We ran GGA-PBEsol on γ-Ge2SiN4 ((111)-plane biaxial strain: +1%) and found that its volume per atom is 9.6 Å3/atom.